DFT results

Task: estimate the DFT-PBEsol result for Mg2Ni4C (I41/amd).
Answer: net magnetic moment μ 0.00 μB per atom

Task: estimate the r2SCAN+U+rVV10 result for LiMnI₃ (C2/m).
Answer: net magnetic moment μ 0.00 μB per atom

Q: What does r2SCANh give for Ag₇Cd₄ZnGe₄S₁₆ (P1)?
A: The net magnetic moment μ is 0.02 μB per atom.

Q: What does DFT-r2SCAN give for CoSi₃P₃ (P2₁)?
A: The net magnetic moment μ is 0.00 μB per atom.

Task: estimate the DFT-r2SCAN result for Mn₃Ge₅Br₁₆ (C2/m) (remark: the magnetic order is undecided).
Answer: net magnetic moment μ 0.21 μB per atom

Task: estimate the DFT (LDA) result for antiperovskite Ni₃CdN.
Answer: net magnetic moment μ 0.00 μB per atom

Q: What does r2SCAN+U give for β-Mn₂V₂O₇?
A: The net magnetic moment μ is 0.91 μB per atom.

Q: What does HSE06+D3 give for YSc₁₅In₁₆S₄₈ (P1)?
A: The net magnetic moment μ is 0.00 μB per atom.

Q: What does r2SCAN+rVV10 give for KCuTe (P6₃/mmc)?
A: The net magnetic moment μ is 0.00 μB per atom.

Task: estimate the r2SCAN+rVV10 result for CaAl₂O₄ (P2₁/m).
Answer: net magnetic moment μ 0.00 μB per atom

Task: estimate the r2SCAN0 result for Ba₂SrO₃ (Immm).
Answer: net magnetic moment μ 0.00 μB per atom

Q: What does rev-vdW-DF2 give for ZnSnF4 (C2)?
A: The net magnetic moment μ is 0.00 μB per atom.

Q: What does DFT-r2SCAN give for AcPt₂Al (P6₃/mmc)?
A: The net magnetic moment μ is 0.00 μB per atom.

Q: What does r2SCAN+rVV10 give for NpHBr₂ (P6₃/mmc)?
A: The net magnetic moment μ is 0.00 μB per atom.

Task: estimate the DFT-r2SCAN result for Tb18Os35InSi36 (C2) (remark: 4f moments left out).
Answer: net magnetic moment μ 0.00 μB per atom

Task: estimate the r2SCAN+rVV10 result for Hf₄O (Cmce).
Answer: net magnetic moment μ 0.00 μB per atom

Q: What does DFT-r2SCAN give for LaPt₃Se₄ (Pm-3n)?
A: The net magnetic moment μ is 0.00 μB per atom.

Task: estimate the r2SCAN+U+rVV10 result for La4SnO8 (C2/m).
Answer: net magnetic moment μ 0.00 μB per atom

Task: estimate the DFT-r2SCAN result for Cs₃RbEu₄Mo₈O₃₂ (C2) (remark: the magnetic order is undecided).
Answer: net magnetic moment μ 0.50 μB per atom

Q: What does DFT-HSE06 give for MgAl₂B₂₈ (P1)?
A: The net magnetic moment μ is 0.00 μB per atom.

Q: What does r2SCAN+rVV10 give for RbAsF₆ (R-3)?
A: The net magnetic moment μ is 0.00 μB per atom.

Task: estimate the r2SCAN+U result for Li4Mn3Ti2O10 (P-1).
Answer: net magnetic moment μ 0.00 μB per atom

Task: estimate the DFT-r2SCAN result for Li₄GeO₄ (Cmcm).
Answer: net magnetic moment μ 0.00 μB per atom

Q: What does DFT-PBEsol give for Nb₃B₄ (Immm)?
A: The net magnetic moment μ is 0.00 μB per atom.